transition-state theory on rev-vdW-DF2//r²SCAN+rVV10 (no better than guessing on published processes) gives the initial uptake of MoO2Cl2 after the inhibitor hexafluoroacetylacetone (enol) (100 Pa; a full layer wherever it stays) on pristine Mo(110) compared with an amorphous Si3N4 surface carrying 4.3 NH2 and 4.3 NH groups per nm² (precursor at 10 Pa) (remark: this method missed its lab check on sticking probabilities; first steps on ideal surfaces, not a film's selectivity; one patch of a glass that a learned potential made; the slab has a lower form; this approach missed its lab check on selectivity; uptake on Mo(110) is rough; uptake on Si3N4 may be too high) a decadic logarithm of the uptake rate ratio r(Mo(110))/r(Si3N4) at 250 °C of -2.6, a decadic logarithm of the uptake rate ratio r(Mo(110))/r(Si3N4) at 400 °C of -1.9 and a decadic logarithm of the uptake rate ratio r(Mo(110))/r(Si3N4) at 550 °C of -1.4.